DFT results

Ag3NbBr2Cl6 [C2/m]
functional: r2SCAN+rVV10
CBM effective mass: 2.30 m0

TlNpO2(CO3) [P6_3/mmc]
functional: r2SCAN+U
occupation n_6s per Tl atom: 1.9
normalized first moment of the occupied Tl 6s projected density of states about the VBM: -3.43 eV
occupation n_6p per Tl atom: 0.4
normalized first moment of the occupied Tl 6p projected density of states about the VBM: -4.01 eV
occupation n_6d per Np atom: 1.6
normalized first moment of the occupied Np 6d projected density of states about the VBM: -4.38 eV

C21H30CuF6Sb [R3]
functional: r2SCAN+rVV10
in-plane (ab) hole effective mass: 7.0 m0
hole eff. mass (c direction): 15 m0

RaAl4 [I4/mmm]
functional: DFT (r2SCAN)
imaginary part of the dielectric constant due to interband transitions at 3 eV: 18
imaginary part of the dielectric constant due to interband transitions at 5 eV: 3.8

Ca4Ag2Sn [R-3m]
functional: DFT (r2SCAN)
single-crystal elastic constant C11: 57.3 GPa
single-crystal elastic constant C12: 26.8 GPa
single-crystal elastic constant C13: 16.5 GPa
single-crystal elastic constant C33: 53.6 GPa
single-crystal elastic constant C44: 23.3 GPa
single-crystal elastic constant C14: 1.1 GPa

CaBiVO5 [P2_1/c]
functional: DFT (r2SCAN)
electron effective mass for density of states calculations: 10 m0
300 K effective density of conduction-band states NC: 7.9e+20 cm^-3
gap to the next-higher conduction band: 0.00 eV
effective hole mass: 3.2 m0
hole DOS effective mass: 5.6 m0
effective density of states in the valence band at room temperature: 3.3e+20 cm^-3

Lu2ZnO4 [Fd-3m]
functional: DFT (r2SCAN)
CBM effective mass: 0.34 m0

BaAgAuGa2 [Imm2]
functional: DFT (r2SCAN)
enthalpy of formation: -0.49 eV atom⁻¹

Tl2NpO4 [I4/mmm]
functional: hybrid DFT (HSE06)
computed smallest direct gap: 2.80 eV

NbPt2Cu [I4/mmm]
functional: DFT (r2SCAN)
worst-axis ρ0λ: 23.7 ×10⁻¹⁶ Ω m²

Zn2MnPN4 [I-42m]
functional: hybrid DFT (HSE06)
computed smallest direct gap: 1.29 eV

Mg2Ag3Zn2 [C2/m]
functional: DFT (r2SCAN)
nearest-neighbour spacing d(Zn–Zn): 2.62 Å
shortest Ag–Zn bond length: 2.69 Å
shortest Mg–Ag bond length: 2.83 Å

C8H7NS [P21]
functional: hybrid DFT (HSE06)
computed energy gap: 4.49 eV

AlAsBr6 [C2/m]
functional: r2SCAN+rVV10 shifted to the HSE06 gap
refractive index extrapolated to infinite wavelength: 2.01
ε∞: 4.05
index of refraction at 589 nm: 2.11
long-wavelength Δn: 0.121
optical birefringence at 589 nm: 0.170
Abbe's number: 14

La5Bi4S [Immm]
functional: r2SCAN+rVV10
enthalpy of formation: -1.49 eV atom⁻¹

FeNi5Zn2 [I4/mmm]
functional: DFT (r2SCAN)
density of states at the Fermi level: 0.36 per eV per atom

Ti3Pt4Si4 [Immm]
functional: DFT (r2SCAN)
single-crystal elastic constant C44: 66.4 GPa
single-crystal elastic constant C55: 79.0 GPa
single-crystal elastic constant C66: 88.1 GPa

Ag3Mo3O9(AsO4) [P-1]
functional: DFT (r2SCAN)
electron effective mass for density of states calculations: 11 m0
300 K effective density of conduction-band states NC: 9.3e+20 cm^-3
gap to the next-higher conduction band: 0.01 eV
effective hole mass: 16 m0
hole DOS effective mass: 12 m0
effective density of states in the valence band at room temperature: 1.1e+21 cm^-3

V4Mo2O13 [P1]
functional: r2SCAN+U
effective density of states in the valence band at room temperature: 1.7e+20 cm^-3
energy separation to the next valence band of the same spin: 0.19 eV
energy spacing ΔE between the α- and β-spin valence-band tops: 2.43 eV

Hf3TiPt4 [Pm]
functional: DFT (r2SCAN)
reflectivity (450 nm): 44 %
reflectivity (550 nm): 50 %
reflectivity (633 nm): 51 %
reflectivity (650 nm): 51 %

LiV(PO4)F [P-1]
functional: hybrid DFT (HSE06)
largest magnitude of the magnetisation integrated over one V-centred atomic sphere: 1.57 Bohr magnetons

Ca2Mg6Zn3 [P-62m]
functional: DFT (r2SCAN)
Drude plasma frequency: 5.09 eV
Fermi velocity vF (rms): 6.34 ×10⁵ m/s
figure of merit ρ0λ: 13.2 ×10⁻¹⁶ Ω m²
minimum plasma frequency: 4.26 eV
maximum plasma energy ħω_p: 6.43 eV
ρλ along the most favorable axis: 9.29 ×10⁻¹⁶ Ω m²

CsKBa2I6 [R3]
functional: r2SCAN+rVV10
mean Cs Bader volume: 41.1 Å³
mean K Bader volume: 23.7 Å³
mean Ba Bader volume: 29.8 Å³
mean I Bader volume: 61.2 Å³

TiV2Mo2 [Cmcm]
functional: DFT (r2SCAN)
net spin moment: 0.05 μB/atom